* MgZnO2 (space group I-42d), +0.5% biaxial strain in the (100) plane: PBE+D3 volume per atom 12 Å³ per atom
* MoNbN₂ (space group Imm2), (001) biaxial strain, ε = +1.5%: MACE-MPA-0 (machine-learned potential) strain energy 9.718 meV per atom, ⟨σ_∥⟩ (tension positive) 9.700 GPa
* cubic rubidium cadmium fluoride (space group Pm3̄m): SevenNet-0 (machine-learned potential) volume per atom 18 Å³ per atom
* PbGeSi₁₄ (space group P4̄2m), ε_[001] = +0.8%, uniaxial: GFN1-xTB (tight binding) strain energy 0.363 meV per atom, tension-positive uniaxial stress 0.623 GPa
* Hg₃LiO₂ (space group R3̄m): DFT-LDA enthalpy of formation -0.7 eV atom⁻¹
* In₄Ni₂Er₅ (space group Pbam): DFT (PBE) enthalpy of formation -0.5 eV atom⁻¹
* ZnMoCs₂F₆ (space group Fm3̄m): DFT (PBE) near-Fermi-level density of states (DOS, window half-width ≈ 0.2 eV) 0.766 states/eV per atom, spin polarization near the Fermi level 100 %, elastic modulus C11 19.43 GPa, elastic modulus C12 9.09 GPa, elastic modulus C44 0.13 GPa
* ordered CdSe₀.₅Te₀.₅ (space group R3m): DFT (PBEsol) volume per atom 31 Å³ per atom
* hexagonal rhenium diboride (space group P6₃/mmc), at p = 6 GPa: DFT (PBEsol) near-Fermi-level density of states (DOS, window half-width ≈ 0.2 eV) 0.209 states/eV per atom
* Al₂AgCo (space group P4/mmm), (001) biaxial strain, ε = -3%: DFT (PBEsol) lattice parameter a 2.764 angstrom, unit cell dimension c 7.022 angstrom, calculated density 6.832 g/cm^3, average nearest-neighbor distance ⟨d_NN⟩ 2.513 angstrom, shortest Co–neighbor distance in the first coordination shell 2.430 angstrom, maximum first-shell Co–neighbour separation r_max 2.430 angstrom
* Bi₂SeTe₂, 2D form: DFT (PBE) lowest optical-branch frequency at the BZ center (negative for an imaginary mode) 34.40 1/cm
* Cd2FeSiO5 (space group P4/nmm): PBE+U magnetic moment per atom 0.4 μ_B/atom